Computed values

DFT (r2SCAN) gives La₂Mg₄CuAu (Amm2) a volume per atom of 24.1 A^3/atom.